| Compound | System | Functional | Remark | Result |
|---|---|---|---|---|
| gaseous CH2CCCCH2 | 10 Pa in 100 Pa of N2 | unimolecular rate theory on ωB97M(2)//PBE0-D3(BJ) | the same calculation in ωB97M-V missed its lab check on main-group rates; faster routes may be missing | log10 of an upper bound on the total one-step unimolecular decomposition rate in s⁻¹ (100 °C) -29.5; log10 of an upper bound on the total one-step unimolecular decomposition rate in s⁻¹ (200 °C) -19.6; log10 of an upper bound on the total one-step unimolecular decomposition rate in s⁻¹ (300 °C) -13.1; log10 of an upper bound on the total one-step unimolecular decomposition rate in s⁻¹ (400 °C) -8.6; temperature at which an upper bound on the total one-step unimolecular decomposition rate reaches 0.01 s⁻¹ 635 °C |
| gaseous Al(EtCp)(CH3)2 | 10 Pa partial pressure, N2 buffer gas at 100 Pa | unimolecular rate theory on PBE0-D3(BJ) | the same calculation in ωB97M-V missed its lab check on main-group rates | log10 of an upper bound on the total one-step unimolecular decomposition rate in s⁻¹ (100 °C) -10.5; log10 of an upper bound on the total one-step unimolecular decomposition rate in s⁻¹ (200 °C) -5.5; log10 of an upper bound on the total one-step unimolecular decomposition rate in s⁻¹ (300 °C) -2.1; log10 of an upper bound on the total one-step unimolecular decomposition rate in s⁻¹ (400 °C) 0.2; temperature at which an upper bound on the total one-step unimolecular decomposition rate reaches 0.01 s⁻¹ 305 °C |
| gaseous Ni(CO)4 | 10 Pa in 100 Pa of N2 | unimolecular rate theory on PBE0-D3(BJ) | the same calculation in ωB97M-V missed its lab check on main-group rates | log10 of an upper bound on the total one-step unimolecular decomposition rate in s⁻¹ (100 °C) 1.1; log10 of an upper bound on the total one-step unimolecular decomposition rate in s⁻¹ (200 °C) 3.4; log10 of an upper bound on the total one-step unimolecular decomposition rate in s⁻¹ (300 °C) 4.7; log10 of an upper bound on the total one-step unimolecular decomposition rate in s⁻¹ (400 °C) 5.5; temperature at which an upper bound on the total one-step unimolecular decomposition rate reaches 0.01 s⁻¹ 25 °C |
| gaseous PtF2 | 10 Pa in 100 Pa of N2 | unimolecular rate theory on PBE0-D3(BJ) | the same calculation in ωB97M-V missed its lab check on main-group rates; spin-orbit coupling is treated only roughly | log10 of an upper bound on the total one-step unimolecular decomposition rate in s⁻¹ (100 °C) -48.1; log10 of an upper bound on the total one-step unimolecular decomposition rate in s⁻¹ (200 °C) -35.7; log10 of an upper bound on the total one-step unimolecular decomposition rate in s⁻¹ (300 °C) -27.6; log10 of an upper bound on the total one-step unimolecular decomposition rate in s⁻¹ (400 °C) -22.0 |
| gaseous AlF | 10 Pa partial pressure, N2 buffer gas at 100 Pa | unimolecular rate theory on r2SCAN-D4//PBE0-D3(BJ) | the same calculation in ωB97M-V missed its lab check on main-group rates | log10 of an upper bound on the total one-step unimolecular decomposition rate in s⁻¹ (100 °C) -85.1; log10 of an upper bound on the total one-step unimolecular decomposition rate in s⁻¹ (200 °C) -65.7; log10 of an upper bound on the total one-step unimolecular decomposition rate in s⁻¹ (300 °C) -53.0; log10 of an upper bound on the total one-step unimolecular decomposition rate in s⁻¹ (400 °C) -44.2 |
| gaseous H2O2 | 10 Pa partial pressure, N2 buffer gas at 100 Pa | unimolecular rate theory on PBE0-D3(BJ) | the same calculation in ωB97M-V missed its lab check on main-group rates; faster routes may be missing | log10 of an upper bound on the total one-step unimolecular decomposition rate in s⁻¹ (100 °C) -16.7; log10 of an upper bound on the total one-step unimolecular decomposition rate in s⁻¹ (200 °C) -11.1; log10 of an upper bound on the total one-step unimolecular decomposition rate in s⁻¹ (300 °C) -7.5; log10 of an upper bound on the total one-step unimolecular decomposition rate in s⁻¹ (400 °C) -4.9; temperature at which an upper bound on the total one-step unimolecular decomposition rate reaches 0.01 s⁻¹ 575 °C |
| gaseous ZnF2 | 10 Pa partial pressure, N2 buffer gas at 100 Pa | unimolecular rate theory on PBE0-D3(BJ) | the same calculation in ωB97M-V missed its lab check on main-group rates | log10 of an upper bound on the total one-step unimolecular decomposition rate in s⁻¹ (100 °C) -55.6; log10 of an upper bound on the total one-step unimolecular decomposition rate in s⁻¹ (200 °C) -41.5; log10 of an upper bound on the total one-step unimolecular decomposition rate in s⁻¹ (300 °C) -32.4; log10 of an upper bound on the total one-step unimolecular decomposition rate in s⁻¹ (400 °C) -26.1 |
| gaseous cyclo[C(CHCH2)CHCHCHCHCH] | 10 Pa in 100 Pa of N2 | unimolecular rate theory on r2SCAN-D4//PBE0-D3(BJ) | the same calculation in ωB97M-V missed its lab check on main-group rates; faster routes may be missing | log10 of an upper bound on the total one-step unimolecular decomposition rate in s⁻¹ (100 °C) -39.4; log10 of an upper bound on the total one-step unimolecular decomposition rate in s⁻¹ (200 °C) -27.5; log10 of an upper bound on the total one-step unimolecular decomposition rate in s⁻¹ (300 °C) -19.7; log10 of an upper bound on the total one-step unimolecular decomposition rate in s⁻¹ (400 °C) -14.2 |
| gaseous cyclo[CH(CH2CH3)CH2CH2CH2CH2] | 10 Pa partial pressure, N2 buffer gas at 100 Pa | unimolecular rate theory on CCSD(T)//PBE0-D3(BJ) | the same calculation in ωB97M-V missed its lab check on main-group rates; faster routes may be missing | log10 of an upper bound on the total one-step unimolecular decomposition rate in s⁻¹ (100 °C) -29.5; log10 of an upper bound on the total one-step unimolecular decomposition rate in s⁻¹ (200 °C) -18.9; log10 of an upper bound on the total one-step unimolecular decomposition rate in s⁻¹ (300 °C) -12.1; log10 of an upper bound on the total one-step unimolecular decomposition rate in s⁻¹ (400 °C) -7.2; temperature at which an upper bound on the total one-step unimolecular decomposition rate reaches 0.01 s⁻¹ 555 °C |
| gaseous EtCpH | 10 Pa in 100 Pa of N2, EtCpH: 1-ethylcyclopentadiene | unimolecular rate theory on ωB97M(2)//PBE0-D3(BJ) | the same calculation in ωB97M-V missed its lab check on main-group rates; faster routes may be missing | log10 of an upper bound on the total one-step unimolecular decomposition rate in s⁻¹ (100 °C) -23.1; log10 of an upper bound on the total one-step unimolecular decomposition rate in s⁻¹ (200 °C) -14.2; log10 of an upper bound on the total one-step unimolecular decomposition rate in s⁻¹ (300 °C) -8.4; log10 of an upper bound on the total one-step unimolecular decomposition rate in s⁻¹ (400 °C) -4.3; temperature at which an upper bound on the total one-step unimolecular decomposition rate reaches 0.01 s⁻¹ 475 °C |
| gaseous TaCp(CO)4 | 10 Pa partial pressure, N2 buffer gas at 100 Pa | unimolecular rate theory on PBE0-D3(BJ) | the same calculation in ωB97M-V missed its lab check on main-group rates; the fastest channel needs a change of spin, so may be far slower; a ground state's spin is unsure | log10 of an upper bound on the total one-step unimolecular decomposition rate in s⁻¹ (100 °C) -11.8; log10 of an upper bound on the total one-step unimolecular decomposition rate in s⁻¹ (200 °C) -5.3; log10 of an upper bound on the total one-step unimolecular decomposition rate in s⁻¹ (300 °C) -1.2; log10 of an upper bound on the total one-step unimolecular decomposition rate in s⁻¹ (400 °C) 1.8; temperature at which an upper bound on the total one-step unimolecular decomposition rate reaches 0.01 s⁻¹ 275 °C |
| gaseous CH2CHNCH2 | 10 Pa partial pressure, N2 buffer gas at 100 Pa | unimolecular rate theory on ωB97M(2)//PBE0-D3(BJ) | the same calculation in ωB97M-V missed its lab check on main-group rates; faster routes may be missing | log10 of an upper bound on the total one-step unimolecular decomposition rate in s⁻¹ (100 °C) -32.9; log10 of an upper bound on the total one-step unimolecular decomposition rate in s⁻¹ (200 °C) -22.0; log10 of an upper bound on the total one-step unimolecular decomposition rate in s⁻¹ (300 °C) -15.1; log10 of an upper bound on the total one-step unimolecular decomposition rate in s⁻¹ (400 °C) -10.3; temperature at which an upper bound on the total one-step unimolecular decomposition rate reaches 0.01 s⁻¹ 725 °C |
| gaseous PhEt | 10 Pa in 100 Pa of N2, PhEt: ethylbenzene | unimolecular rate theory on r2SCAN-D4//PBE0-D3(BJ) | the same calculation in ωB97M-V missed its lab check on main-group rates; faster routes may be missing | log10 of an upper bound on the total one-step unimolecular decomposition rate in s⁻¹ (100 °C) -21.7; log10 of an upper bound on the total one-step unimolecular decomposition rate in s⁻¹ (200 °C) -13.1; log10 of an upper bound on the total one-step unimolecular decomposition rate in s⁻¹ (300 °C) -7.6; log10 of an upper bound on the total one-step unimolecular decomposition rate in s⁻¹ (400 °C) -3.6; temperature at which an upper bound on the total one-step unimolecular decomposition rate reaches 0.01 s⁻¹ 455 °C |
| gaseous Rh(hfac)(CO)2 | 10 Pa in 100 Pa of N2, hfac: hexafluoroacetylacetonate | unimolecular rate theory on r2SCAN-D4//PBE0-D3(BJ) | the same calculation in ωB97M-V missed its lab check on main-group rates | log10 of an upper bound on the total one-step unimolecular decomposition rate in s⁻¹ (100 °C) -15.5; log10 of an upper bound on the total one-step unimolecular decomposition rate in s⁻¹ (200 °C) -8.3; log10 of an upper bound on the total one-step unimolecular decomposition rate in s⁻¹ (300 °C) -3.6; log10 of an upper bound on the total one-step unimolecular decomposition rate in s⁻¹ (400 °C) -0.4; temperature at which an upper bound on the total one-step unimolecular decomposition rate reaches 0.01 s⁻¹ 345 °C |
| gaseous CH3NCCH2 | 10 Pa partial pressure, N2 buffer gas at 100 Pa | unimolecular rate theory on ωB97M-V//PBE0-D3(BJ) | this method missed its lab check on main-group rates; faster routes may be missing | log10 of an upper bound on the total one-step unimolecular decomposition rate in s⁻¹ (100 °C) -14.7; log10 of an upper bound on the total one-step unimolecular decomposition rate in s⁻¹ (200 °C) -8.4; log10 of an upper bound on the total one-step unimolecular decomposition rate in s⁻¹ (300 °C) -4.4; log10 of an upper bound on the total one-step unimolecular decomposition rate in s⁻¹ (400 °C) -1.7; temperature at which an upper bound on the total one-step unimolecular decomposition rate reaches 0.01 s⁻¹ 385 °C |
| gaseous PtF4 | 10 Pa partial pressure, N2 buffer gas at 100 Pa | unimolecular rate theory on CCSD(T)//PBE0-D3(BJ) | the same calculation in ωB97M-V missed its lab check on main-group rates; the program warned about an electronic state; spin-orbit coupling is treated only roughly | log10 of an upper bound on the total one-step unimolecular decomposition rate in s⁻¹ (100 °C) -18.5; log10 of an upper bound on the total one-step unimolecular decomposition rate in s⁻¹ (200 °C) -11.8; log10 of an upper bound on the total one-step unimolecular decomposition rate in s⁻¹ (300 °C) -7.5; log10 of an upper bound on the total one-step unimolecular decomposition rate in s⁻¹ (400 °C) -4.6; temperature at which an upper bound on the total one-step unimolecular decomposition rate reaches 0.01 s⁻¹ 530 °C |
| gaseous CH3Cl | 10 Pa partial pressure, N2 buffer gas at 100 Pa | unimolecular rate theory on CCSD(T)//PBE0-D3(BJ) | the same calculation in ωB97M-V missed its lab check on main-group rates | log10 of an upper bound on the total one-step unimolecular decomposition rate in s⁻¹ (100 °C) -34.6; log10 of an upper bound on the total one-step unimolecular decomposition rate in s⁻¹ (200 °C) -24.7; log10 of an upper bound on the total one-step unimolecular decomposition rate in s⁻¹ (300 °C) -18.2; log10 of an upper bound on the total one-step unimolecular decomposition rate in s⁻¹ (400 °C) -13.7 |
| gaseous TaBr5 | 10 Pa partial pressure, N2 buffer gas at 100 Pa | unimolecular rate theory on PBE0-D3(BJ) | the same calculation in ωB97M-V missed its lab check on main-group rates | log10 of an upper bound on the total one-step unimolecular decomposition rate in s⁻¹ (100 °C) -21.1; log10 of an upper bound on the total one-step unimolecular decomposition rate in s⁻¹ (200 °C) -13.0; log10 of an upper bound on the total one-step unimolecular decomposition rate in s⁻¹ (300 °C) -7.9; log10 of an upper bound on the total one-step unimolecular decomposition rate in s⁻¹ (400 °C) -4.4; temperature at which an upper bound on the total one-step unimolecular decomposition rate reaches 0.01 s⁻¹ 500 °C |
| gaseous Pt(CH2CHCH2)2 | 10 Pa partial pressure, N2 buffer gas at 100 Pa | unimolecular rate theory on r2SCAN-D4//PBE0-D3(BJ) | the same calculation in ωB97M-V missed its lab check on main-group rates | log10 of an upper bound on the total one-step unimolecular decomposition rate in s⁻¹ (100 °C) -17.5; log10 of an upper bound on the total one-step unimolecular decomposition rate in s⁻¹ (200 °C) -9.6; log10 of an upper bound on the total one-step unimolecular decomposition rate in s⁻¹ (300 °C) -4.4; log10 of an upper bound on the total one-step unimolecular decomposition rate in s⁻¹ (400 °C) -0.8; temperature at which an upper bound on the total one-step unimolecular decomposition rate reaches 0.01 s⁻¹ 365 °C |
| gaseous TiI3 | 10 Pa partial pressure, N2 buffer gas at 100 Pa | unimolecular rate theory on PBE0-D3(BJ) | the same calculation in ωB97M-V missed its lab check on main-group rates | log10 of an upper bound on the total one-step unimolecular decomposition rate in s⁻¹ (100 °C) -24.8; log10 of an upper bound on the total one-step unimolecular decomposition rate in s⁻¹ (200 °C) -17.0; log10 of an upper bound on the total one-step unimolecular decomposition rate in s⁻¹ (300 °C) -12.0; log10 of an upper bound on the total one-step unimolecular decomposition rate in s⁻¹ (400 °C) -8.6; temperature at which an upper bound on the total one-step unimolecular decomposition rate reaches 0.01 s⁻¹ 760 °C |
| gaseous Al(Me-amd)Cl2 | 10 Pa in 100 Pa of N2, Me-amd: N,N'-dimethylacetamidinate | unimolecular rate theory on ωB97M(2)//PBE0-D3(BJ) | the same calculation in ωB97M-V missed its lab check on main-group rates | log10 of an upper bound on the total one-step unimolecular decomposition rate in s⁻¹ (100 °C) -22.9; log10 of an upper bound on the total one-step unimolecular decomposition rate in s⁻¹ (200 °C) -15.1; log10 of an upper bound on the total one-step unimolecular decomposition rate in s⁻¹ (300 °C) -10.1; log10 of an upper bound on the total one-step unimolecular decomposition rate in s⁻¹ (400 °C) -6.5; temperature at which an upper bound on the total one-step unimolecular decomposition rate reaches 0.01 s⁻¹ 590 °C |
| gaseous CH3CH(CH3)NC(CH3)NC(CH3)CH3 | 10 Pa in 100 Pa of N2 | unimolecular rate theory on r2SCAN-D4//PBE0-D3(BJ) | the same calculation in ωB97M-V missed its lab check on main-group rates; faster routes may be missing | log10 of an upper bound on the total one-step unimolecular decomposition rate in s⁻¹ (100 °C) -17.8; log10 of an upper bound on the total one-step unimolecular decomposition rate in s⁻¹ (200 °C) -9.9; log10 of an upper bound on the total one-step unimolecular decomposition rate in s⁻¹ (300 °C) -4.6; log10 of an upper bound on the total one-step unimolecular decomposition rate in s⁻¹ (400 °C) -0.9; temperature at which an upper bound on the total one-step unimolecular decomposition rate reaches 0.01 s⁻¹ 370 °C |
| gaseous NiO | 10 Pa in 100 Pa of N2 | unimolecular rate theory on ωB97M(2)//PBE0-D3(BJ) | the same calculation in ωB97M-V missed its lab check on main-group rates; a ground state's spin is unsure | log10 of an upper bound on the total one-step unimolecular decomposition rate in s⁻¹ (100 °C) -53.7; log10 of an upper bound on the total one-step unimolecular decomposition rate in s⁻¹ (200 °C) -41.0; log10 of an upper bound on the total one-step unimolecular decomposition rate in s⁻¹ (300 °C) -32.6; log10 of an upper bound on the total one-step unimolecular decomposition rate in s⁻¹ (400 °C) -26.8 |
| gaseous MoO2I | 10 Pa partial pressure, N2 buffer gas at 100 Pa | unimolecular rate theory on ωB97M(2)//PBE0-D3(BJ) | the same calculation in ωB97M-V missed its lab check on main-group rates | log10 of an upper bound on the total one-step unimolecular decomposition rate in s⁻¹ (100 °C) -31.6; log10 of an upper bound on the total one-step unimolecular decomposition rate in s⁻¹ (200 °C) -22.4; log10 of an upper bound on the total one-step unimolecular decomposition rate in s⁻¹ (300 °C) -16.5; log10 of an upper bound on the total one-step unimolecular decomposition rate in s⁻¹ (400 °C) -12.3 |
| gaseous RuCl4 | 10 Pa partial pressure, N2 buffer gas at 100 Pa | unimolecular rate theory on CCSD(T)//PBE0-D3(BJ) | the same calculation in ωB97M-V missed its lab check on main-group rates; the fastest channel needs a change of spin, so may be far slower; a ground state's spin is unsure; the program warned about an electronic state | log10 of an upper bound on the total one-step unimolecular decomposition rate in s⁻¹ (100 °C) -18.2; log10 of an upper bound on the total one-step unimolecular decomposition rate in s⁻¹ (200 °C) -11.5; log10 of an upper bound on the total one-step unimolecular decomposition rate in s⁻¹ (300 °C) -7.3; log10 of an upper bound on the total one-step unimolecular decomposition rate in s⁻¹ (400 °C) -4.4; temperature at which an upper bound on the total one-step unimolecular decomposition rate reaches 0.01 s⁻¹ 520 °C |
| gaseous NbH3Cp2 | 10 Pa partial pressure, N2 buffer gas at 100 Pa | unimolecular rate theory on ωB97M(2)//PBE0-D3(BJ) | the same calculation in ωB97M-V missed its lab check on main-group rates; the fastest channel needs a change of spin, so may be far slower | log10 of an upper bound on the total one-step unimolecular decomposition rate in s⁻¹ (100 °C) 3.7; log10 of an upper bound on the total one-step unimolecular decomposition rate in s⁻¹ (200 °C) 5.7; log10 of an upper bound on the total one-step unimolecular decomposition rate in s⁻¹ (300 °C) 6.4; log10 of an upper bound on the total one-step unimolecular decomposition rate in s⁻¹ (400 °C) 6.7 |
| gaseous W(C6H6)2 | 10 Pa partial pressure, N2 buffer gas at 100 Pa | unimolecular rate theory on ωB97M-V//PBE0-D3(BJ) | this method missed its lab check on main-group rates; the fastest channel needs a change of spin, so may be far slower; a ground state's spin is unsure | log10 of an upper bound on the total one-step unimolecular decomposition rate in s⁻¹ (100 °C) -34.4; log10 of an upper bound on the total one-step unimolecular decomposition rate in s⁻¹ (200 °C) -22.9; log10 of an upper bound on the total one-step unimolecular decomposition rate in s⁻¹ (300 °C) -15.5; log10 of an upper bound on the total one-step unimolecular decomposition rate in s⁻¹ (400 °C) -10.2; temperature at which an upper bound on the total one-step unimolecular decomposition rate reaches 0.01 s⁻¹ 660 °C |
| gaseous Rh(Me-amd)(CO)2 | 10 Pa in 100 Pa of N2, Me-amd: N,N'-dimethylacetamidinate | unimolecular rate theory on ωB97M(2)//PBE0-D3(BJ) | the same calculation in ωB97M-V missed its lab check on main-group rates | log10 of an upper bound on the total one-step unimolecular decomposition rate in s⁻¹ (100 °C) -12.9; log10 of an upper bound on the total one-step unimolecular decomposition rate in s⁻¹ (200 °C) -6.3; log10 of an upper bound on the total one-step unimolecular decomposition rate in s⁻¹ (300 °C) -2.1; log10 of an upper bound on the total one-step unimolecular decomposition rate in s⁻¹ (400 °C) 0.9; temperature at which an upper bound on the total one-step unimolecular decomposition rate reaches 0.01 s⁻¹ 300 °C |
| gaseous WF3 | 10 Pa partial pressure, N2 buffer gas at 100 Pa | unimolecular rate theory on ωB97M(2)//PBE0-D3(BJ) | the same calculation in ωB97M-V missed its lab check on main-group rates; spin-orbit coupling is treated only roughly; a ground state's spin is unsure | log10 of an upper bound on the total one-step unimolecular decomposition rate in s⁻¹ (100 °C) -57.5; log10 of an upper bound on the total one-step unimolecular decomposition rate in s⁻¹ (200 °C) -42.6; log10 of an upper bound on the total one-step unimolecular decomposition rate in s⁻¹ (300 °C) -33.0; log10 of an upper bound on the total one-step unimolecular decomposition rate in s⁻¹ (400 °C) -26.2 |
| gaseous CH3CH(CH3)NCHCHNH | 10 Pa in 100 Pa of N2 | unimolecular rate theory on ωB97M-V//PBE0-D3(BJ) | this method missed its lab check on main-group rates; faster routes may be missing | log10 of an upper bound on the total one-step unimolecular decomposition rate in s⁻¹ (100 °C) -22.7; log10 of an upper bound on the total one-step unimolecular decomposition rate in s⁻¹ (200 °C) -13.8; log10 of an upper bound on the total one-step unimolecular decomposition rate in s⁻¹ (300 °C) -8.0; log10 of an upper bound on the total one-step unimolecular decomposition rate in s⁻¹ (400 °C) -3.9; temperature at which an upper bound on the total one-step unimolecular decomposition rate reaches 0.01 s⁻¹ 455 °C |
| gaseous Co(acac)3 | 10 Pa in 100 Pa of N2, acac: acetylacetonate | unimolecular rate theory on r2SCAN-D4//PBE0-D3(BJ) | the same calculation in ωB97M-V missed its lab check on main-group rates; the fastest channel needs a change of spin, so may be far slower | log10 of an upper bound on the total one-step unimolecular decomposition rate in s⁻¹ (100 °C) -11.5; log10 of an upper bound on the total one-step unimolecular decomposition rate in s⁻¹ (200 °C) -4.1; log10 of an upper bound on the total one-step unimolecular decomposition rate in s⁻¹ (300 °C) 0.7; log10 of an upper bound on the total one-step unimolecular decomposition rate in s⁻¹ (400 °C) 4.1; temperature at which an upper bound on the total one-step unimolecular decomposition rate reaches 0.01 s⁻¹ 240 °C |
| gaseous WO2 | 10 Pa partial pressure, N2 buffer gas at 100 Pa | unimolecular rate theory on r2SCAN-D4//PBE0-D3(BJ) | the same calculation in ωB97M-V missed its lab check on main-group rates; spin-orbit coupling is treated only roughly; a ground state's spin is unsure | log10 of an upper bound on the total one-step unimolecular decomposition rate in s⁻¹ (100 °C) -88.4; log10 of an upper bound on the total one-step unimolecular decomposition rate in s⁻¹ (200 °C) -67.7; log10 of an upper bound on the total one-step unimolecular decomposition rate in s⁻¹ (300 °C) -54.2; log10 of an upper bound on the total one-step unimolecular decomposition rate in s⁻¹ (400 °C) -44.7 |